Within ωB97M-V//ωB97X-D3(BJ), the gas-phase dissociative ionization e⁻ + AsOF → AsO⁺ + F + 2 e⁻ (remark: not checked against measurements) is found to have a thermochemical threshold energy at 0 K of 13.17 eV. the gas-phase dissociative ionization e⁻ + RuCp(CO)2 → RuCp(CO) + CO⁺ + 2 e⁻ was studied in ωB97M-V//ωB97X-D3(BJ) (remark: not checked against measurements), where its thermochemical threshold energy at 0 K equals 16.34 eV. the gas-phase dissociative ionization e⁻ + Co(CO)2 → Co(CO) + CO⁺ + 2 e⁻ was studied in r2SCAN-D4//ωB97X-D3(BJ) (remark: not checked against measurements; the double hybrid and the other functionals disagree), where its thermochemical threshold energy at 0 K equals 15.88 eV. Within PBE0-D3(BJ)//ωB97X-D3(BJ), the gas-phase dissociative ionization e⁻ + SiF3(OtBu) → SiF2(OtBu)⁺ + F + 2 e⁻ (remark: not checked against measurements) is found to have a thermochemical threshold energy at 0 K of 14.30 eV. the gas-phase dissociative ionization e⁻ + TiCl3(OtBu) → TiCl3⁺ + OtBu + 2 e⁻ was studied in PBE0-D3(BJ)//ωB97X-D3(BJ) (remark: not checked against measurements), where its thermochemical threshold energy at 0 K equals 13.07 eV. the gas-phase ion-pair process e⁻ + InH(NH2)2 → InH(NH2)⁺ + NH2⁻ + e⁻ was studied in CCSD(T)//ωB97X-D3(BJ) (remark: not checked against measurements; a structure keeps a stray imaginary mode), where its thermochemical threshold energy at 0 K equals 9.14 eV. Within B2GP-PLYP-D3(BJ)//ωB97X-D3(BJ), ion-pair production in the gas phase (e + RuF3(OH) → RuF2(OH)⁺ + F⁻ + e) (remark: not checked against measurements; a ground state's spin is unsure) is found to have a thermochemical threshold energy at 0 K of 9.75 eV. the gas-phase dissociative ionization e⁻ + GaMe2(NH2) → GaMe2 + NH2⁺ + 2 e⁻ was studied in r2SCAN-D4//ωB97X-D3(BJ) (remark: not checked against measurements), where its thermochemical threshold energy at 0 K equals 14.86 eV.